First-principles data

antipolar orthorhombic (Pbca) ZrO2 with Ge on 6.25% of the cation sites, clamped to the polar phase's (001) plane at -1% biaxial strain, in its own lowest orientation, one quasi-random Zr30Ge2O64 cell by r2SCAN+rVV10 -> effective coordination number of Ge 5.8, mean bond length of Ge 1.946 Å, effective coordination number of Zr 6.8, mean bond length of Zr 2.145 Å, effective coordination number of O 3.3, mean bond length of O 2.126 Å